DFT results

According to HSE06 on r²SCAN geometries, an O atom (bonded to 2 In and 1 Ga at 1.84 to 2.12 Å) in low-density a-InGaZnO4 (ρ = 5.53 g/cm³) (quenched structure 5, no defects) (remark: such values missed their lab check; a learned potential made the glass) has a C_Q(¹⁷O) of 5.15 MHz.